Computed values

formula	space group	theory	result
In3Zr	No. 139	DFT (r2SCAN)	Drude plasma frequency 4.48 eV; rms electron group velocity at EF 7.26 ×10⁵ m/s; product of resistivity and mean free path 18.5 ×10⁻¹⁶ Ω m²; ωp,min 4.16 eV; largest principal plasma frequency 4.63 eV; ρλ product along the best axis 18.0 ×10⁻¹⁶ Ω m²
Y2ScIr2	C2/m	DFT (r2SCAN)	calculated bandgap energy 0.00 eV